Computed values

- Cu3Au2Zn8 (Cmmm): r2SCAN dNN(Cu–Zn) 2.51 Å, dNN(Au–Zn) 2.56 Å
- C6H14Mo2N2O8S4Zn (P21): r²SCAN+rVV10 dNN(H–O) 0.97 Å, dNN(N–H) 1.02 Å, dNN(H–C) 1.09 Å, dNN(C–O) 1.24 Å, dNN(Mo–O) 1.69 Å, dNN(C–S) 1.84 Å
- Hf2TaC2 (C2/c): r2SCAN dNN(Ta–C) 2.14 Å, dNN(Hf–C) 2.27 Å
- C12H8Cl2N2O5 (P-1): r²SCAN+rVV10 dNN(H–O) 0.98 Å, dNN(C–H) 1.08 Å, dNN(C–O) 1.22 Å, dNN(O–N) 1.22 Å, dNN(C–N) 1.32 Å, nearest-neighbour spacing d(C–C) 1.38 Å
- C10H16CoO10 (P-1): r²SCAN+U+rVV10 dNN(H–O) 0.98 Å, dNN(H–C) 1.08 Å, dNN(C–O) 1.25 Å, dNN(Co–O) 2.06 Å
- C8H18N2O4 (P-1): r²SCAN+rVV10 dNN(H–N) 1.06 Å, dNN(C–H) 1.09 Å, dNN(C–O) 1.26 Å
- ZrTi5Ir6 (Immm): r2SCAN dNN(Ti–Ir) 2.60 Å, dNN(Zr–Ir) 2.83 Å
- LaEuAu2 (P21/m): r2SCAN nearest-neighbour spacing d(Au–Au) 3.02 Å, dNN(Eu–Au) 3.13 Å, dNN(La–Au) 3.15 Å
- VNiRuIr (Pmmm): r2SCAN dNN(Ni–Ir) 2.58 Å, dNN(V–Ru) 2.58 Å
- MgMn3CrO8 (Cm): r²SCAN+U dNN(Mn–O) 1.86 Å, dNN(Mg–O) 1.96 Å, dNN(Cr–O) 1.97 Å
- Ba3Pd4In4 (Immm): r2SCAN dNN(Pd–In) 2.81 Å, dNN(Ba–Pd) 3.19 Å
- K2CaPuO6 (Fm-3m): r2SCAN dNN(Pu–O) 1.96 Å, dNN(Ca–O) 2.31 Å, dNN(K–O) 3.02 Å
- VRuRhGe (I-4m2): r2SCAN dNN(Ru–Ge) 2.63 Å, dNN(V–Rh) 2.63 Å, dNN(V–Ru) 2.63 Å
- Sc6Ni16Ga7 (Fm-3m): r2SCAN dNN(Ni–Ga) 2.37 Å, dNN(Sc–Ni) 2.74 Å
- NiPt3B (R-3m): r2SCAN dNN(Pt–B) 2.14 Å, nearest-neighbour spacing d(Ni–Ni) 2.75 Å
- LaNi4Sb2 (P42/mnm): r2SCAN nearest-neighbour spacing d(Ni–Ni) 2.50 Å, dNN(Ni–Sb) 2.58 Å, dNN(La–Sb) 3.07 Å
- AuSeCl7 (P21/c): r²SCAN+rVV10 dNN(Se–Cl) 2.17 Å, dNN(Au–Cl) 2.28 Å
- Cs2CeHgCl6 (Pmmn): r²SCAN+rVV10 dNN(Ce–Cl) 2.61 Å, dNN(Hg–Cl) 3.26 Å, dNN(Cs–Cl) 3.50 Å
- Pa2OsSi2 (Immm): r2SCAN nearest-neighbour spacing d(Si–Si) 2.42 Å, dNN(Os–Si) 2.49 Å, dNN(Pa–Si) 2.93 Å
- Ta2P3Se8 (Pbam): r²SCAN+rVV10 dNN(P–Se) 2.42 Å, dNN(Ta–Se) 2.59 Å
- Ba5Sb8S17 (C2/c): r²SCAN+rVV10 dNN(Sb–S) 2.41 Å, dNN(Ba–S) 3.06 Å
- HfIrSn (P-62m): r2SCAN dNN(Ir–Sn) 2.69 Å, dNN(Hf–Ir) 2.88 Å
- Ti3VC3 (Cmcm): r2SCAN dNN(V–C) 1.96 Å, dNN(Ti–C) 2.08 Å
- Ti3NbFe4 (P4/mmm): r2SCAN dNN(Ti–Fe) 2.61 Å, dNN(Nb–Fe) 2.64 Å
- Ba2HoInS5 (Cmc21): r²SCAN+rVV10 dNN(In–S) 2.40 Å, dNN(Ho–S) 2.61 Å, dNN(Ba–S) 3.14 Å
- Ti2S (Pnma): r2SCAN dNN(Ti–S) 2.42 Å
- KCu2UBr8 (P-1): r²SCAN+U dNN(Cu–Br) 2.26 Å, dNN(U–Br) 2.74 Å, dNN(K–Br) 3.35 Å
- ZrRhIrSn (F-43m): r2SCAN dNN(Rh–Sn) 2.82 Å, dNN(Zr–Ir) 2.82 Å
- K5PoO6 (C2/m): r2SCAN dNN(Po–O) 2.06 Å, dNN(K–O) 2.64 Å
- Sc3AgAu (Cmcm): r2SCAN dNN(Sc–Ag) 2.89 Å, dNN(Sc–Au) 2.93 Å
- Cs3Bi3SnS8 (R-3m): r²SCAN+rVV10 dNN(Sn–S) 2.61 Å, dNN(Bi–S) 2.82 Å, dNN(Cs–S) 3.45 Å
- SrLaAgS3 (Pnma): r2SCAN dNN(Ag–S) 2.49 Å, dNN(La–S) 2.90 Å, dNN(Sr–S) 3.00 Å